Relaxed structures from a DFT study of the reaction TiCpCl3* → TiCpCl2* + Cl* on Al-terminated γ-TiAl(110) precovered with 6.6 H per nm²

They can include metastable forms and reference structures, such as a clean host or a free molecule. Learned potentials proposed many of the starting structures, and made any amorphous part.

A slab (Al48H9Ti36), relaxed in rev-vdW-DF2 with the first 48 atoms held:
93
Lattice="12.1905 0 0 -4.0635 11.2331 0 0 0 27.5" pbc="T T F"
Al 0 1.404 6
Al 4.064 1.404 6
Al 8.127 1.404 6
Al 0 4.212 6
Al 4.064 4.212 6
Al 8.127 4.212 6
Al 0 7.021 6
Al 4.064 7.021 6
Al 8.127 7.021 6
Al 0 9.829 6
Al 4.064 9.829 6
Al 8.127 9.829 6
Ti 2.032 0 7.404
Ti 6.095 0 7.404
Ti 10.159 0 7.404
Ti 2.032 2.808 7.404
Ti 6.095 2.808 7.404
Ti 10.159 2.808 7.404
Ti -2.032 5.617 7.404
Ti 2.032 5.617 7.404
Ti 6.095 5.617 7.404
Ti -2.032 8.425 7.404
Ti 2.032 8.425 7.404
Ti 6.095 8.425 7.404
Al 0 1.404 8.808
Al 4.064 1.404 8.808
Al 8.127 1.404 8.808
Al 0 4.212 8.808
Al 4.064 4.212 8.808
Al 8.127 4.212 8.808
Al 0 7.021 8.808
Al 4.064 7.021 8.808
Al 8.127 7.021 8.808
Al 0 9.829 8.808
Al 4.064 9.829 8.808
Al 8.127 9.829 8.808
Ti 2.032 0 10.212
Ti 6.095 0 10.212
Ti 10.159 0 10.212
Ti 2.032 2.808 10.212
Ti 6.095 2.808 10.212
Ti 10.159 2.808 10.212
Ti -2.032 5.617 10.212
Ti 2.032 5.617 10.212
Ti 6.095 5.617 10.212
Ti -2.032 8.425 10.212
Ti 2.032 8.425 10.212
Ti 6.095 8.425 10.212
Al 0 1.404 11.641
Al 4.08 1.412 11.596
Al 8.111 1.395 11.596
Al -0.009 4.192 11.633
Al 4.094 4.231 11.613
Al 8.105 4.221 11.602
Al -0.025 6.992 11.617
Al 4.064 7.021 11.624
Al 8.152 7.049 11.617
Al 0.021 9.82 11.602
Al 4.034 9.81 11.614
Al 8.136 9.85 11.633
Ti 6.08 0.001 13.043
Ti 6.108 2.806 13.044
Ti 2.128 0.022 13.062
Ti 2.112 2.811 13.067
Ti 10.062 2.786 13.061
Ti 2.032 5.58 13.059
Ti 10.099 5.575 13.065
Ti 6.154 5.692 13.056
Ti 1.972 8.349 13.057
Ti -1.973 8.466 13.064
Ti 6.1 8.46 13.058
Ti 6.015 11.23 13.067
Al 0.001 1.405 14.305
H 6.099 1.404 14.313
Al -0.02 4.143 14.3
Al 4.064 7.022 14.306
Al 8.147 9.899 14.3
H 2.229 1.416 14.362
Al 4.125 1.421 14.355
Al 8.068 1.387 14.355
H 9.971 1.393 14.362
H 2.369 4.208 14.356
Al 7.987 4.223 14.385
H 9.833 4.18 14.351
Al 4.224 4.259 14.362
Al -0.121 6.942 14.365
H 1.753 6.958 14.355
H 6.373 7.082 14.355
Al 8.248 7.098 14.366
Al 0.139 9.817 14.385
Al 3.904 9.782 14.362
H 5.76 9.833 14.354
H -1.708 9.861 14.352
